DFT results

crystal; space group; system; lab value; method; result
GaTeCl; Pmn21; -; -; an independent-particle absorption spectrum (r2SCAN+D4, shifted to HSE06's gap); "electronic permittivity by independent particles 5.42; spread of the onset of absorption between polarisations 0.28 eV; computed height of the onset of absorption above the band gap 0.34 eV"
CsPd2Se3 (cesium palladium selenide); R-3m; -; -; r2SCAN meta-GGA; electronic permittivity 10.02
Al5Sb2As3; I-4m2; temperature: 300; -; Boltzmann equation in PET-MAD (on a structure that the potential relaxed and DFT didn't); free path beyond which half of the heat is carried at 300 K by the Boltzmann equation in a learned potential 185.3 nm
Mg2SiO4; Cmc21; -; -; HSE06 hybrid DFT; net moment 0.0 μB/atom
Mg2BiI (magnesium bismuth iodide); P-3m1; -; -; r2SCAN+rVV10, averaged at 300 K; mean hole mass 0.74 mₑ
kesterite-type Cu2ZnSnS4; -; -; density 4.404 g/cm³ (single crystal); r2SCAN meta-GGA; "density 4.60 g/cm³; energy above competing phases 2 meV/atom; cohesive energy 3.62 eV/atom"
NbCO4; Cmm2; -; -; r2SCAN meta-GGA; electronic permittivity 3.73
IrPtCuBe intermetallic; P4/nmm; -; -; r2SCAN meta-GGA; phonon-limited resistivity at 300 K 11 μΩ cm
Zr2CBi; P63/mmc; -; -; r2SCAN meta-GGA; phonon-limited resistivity at 300 K 21 μΩ cm
ThPtAu; P-6m2; -; -; r2SCAN meta-GGA; "density 15.49 g/cm³; energy above competing phases 140 meV/atom; cohesive energy 5.94 eV/atom; states at Fermi level 0.84 per eV per atom"
Ge2SeBr2; Pmn21; -; -; r2SCAN+rVV10; volume 28 Å³/atom
Rb3Au7 intermetallic; Cmmm; -; -; r2SCAN+rVV10; net moment 0.0 μB/atom